Q: What does r2SCAN+rVV10 give for orthorhombic CsAgLaBrCl₄ [Ima2, #46]?
A: The mean atomic volume is 29 Å³/atom.

Task: estimate the r²SCAN result for orthorhombic YCrS₃ [Pnma, #62] (remark: the magnetic order is undecided).
Answer: max. atomic moment 2.73 μB, volume magnetization μ0M 0.37 T and lowest energy among non-FM spin configurations, referenced to FM 0.0 meV per magnetic atom

Task: estimate the r²SCAN result for monoclinic InAlCm₂O₆ [P2₁/c, #14].
Answer: E_form -3.0 eV per atom

Task: estimate the r²SCAN result for CaCu5-type YCo₅.
Answer: magnetization μ_0M (r2SCAN) 1.11 T, magnetocrystalline anisotropy field from self-consistent r2SCAN calculations 7.3 T, (BH)max upper limit (r2SCAN, self-consistent) 247 kJ/m³ and self-consistent r2SCAN magnetic hardness parameter 1.81